LaY3O4Br2I2 (I4mm, no. 107) by rVV10 → bulk modulus 39 GPa
ZrLiSi (P-6m2, no. 187) by HISS → bulk modulus 111 GPa
Ga2CS (P-4m2, no. 115) by PET-OMAD-S+D3(BJ) (machine-learned potential) → bulk modulus 113 GPa
W2IrPt (Cmmm, no. 65) by GGA-PBEsol → bulk modulus 348 GPa